Simulation summary

formula, space group, method, result
Rb₃CdNi₂F₉ (rubidium cadmium nickel fluoride), No. 164, r²SCAN+U shifted to the HSE06 gap, static refractive index n(0) 1.54; electronic dielectric constant 2.38; real part of the complex refractive index at 589 nm 1.55; birefringence in the long-wavelength limit 0.001; birefringence at a wavelength of 589 nm 0.002; Abbe coefficient 69
Cs₂PbFeBr₆ (cesium lead iron bromide), No. 71, r²SCAN+U+rVV10 shifted to the HSE06 gap, static refractive index n(0) 1.98; electronic dielectric constant 3.94; real part of the complex refractive index at 589 nm 2.07; Abbe coefficient 15; direct absorption onset at α = 1 μm⁻¹ 3.38 eV; theoretical offset of the absorption onset above the band gap 0.12 eV
Sr₃Pm₂PuN₆ (strontium promethium plutonium nitride), No. 12, r²SCAN shifted to the HSE06 gap, static refractive index n(0) 2.78; electronic dielectric constant 7.75; real part of the complex refractive index at 589 nm 2.96; birefringence in the long-wavelength limit 0.220; birefringence at a wavelength of 589 nm 0.389; direct absorption onset at α = 1 μm⁻¹ 1.54 eV
In2Te3, Cc, r²SCAN+rVV10 shifted to the HSE06 gap, static refractive index n(0) 2.97; electronic dielectric constant 8.83; real part of the complex refractive index at 589 nm 3.59; birefringence in the long-wavelength limit 0.114; birefringence at a wavelength of 589 nm 0.246; direct absorption onset at α = 1 μm⁻¹ 1.42 eV